CaV2O6 (P-31m), on the lattice of SrV2O6 | PBEsol+DMFT | largest lasting magnetic moment of any d shell in the paramagnetic regime 0.000 Bohr magnetons | maximum equal-time d-shell moment 1.436 Bohr magnetons
Ti2Mo5Co (Pmmm), +1% uniaxial strain along [100] | PET-OMat-S (machine-learned potential) | strain energy 1.100 meV atom⁻¹ | longitudinal stress in uniaxial tension (+) or compression (−) 2.296 GPa
TiCu6Al6 (Immm) | PBEsol | mean atomic volume 13.4 Å3/atom
hexagonal Ba$_{2}$PtCuSb$_{2}$ (P$\bar{6}$m2, No. 187), +3% (0001) biaxial strain, out-of-plane dimension fixed | r2SCAN | ⟨d$_{NN}$⟩ 3.023 Å | shortest center-to-vertex distance in the Cu coordination polyhedron 2.717 Å | longest Cu–neighbour distance in the first coordination sphere 2.717 Å